DFT results

Task: estimate the LAK on r2SCAN geometries result for an In atom (bonded to 6 O; to 5 O without the defect; 2.56 Å from the defect) at interstitial H (charge -1; as a hydroxyl; nearest metals Ga at 2.5 Å, In at 2.6 Å, Zn at 2.8 Å, Zn at 2.9 Å and In at 3.1 Å) in InGaZnO₄ in the amorphous phase (remark: such values missed their lab check, which had only other elements; a learned potential made the glass; it may ionize in a larger cell; metals trap two of the electrons, and in HSE06 such forms are almost never as stable as charge +1; the sign means little, as η is near 1).
Answer: QCC C_Q for In-115 -69 MHz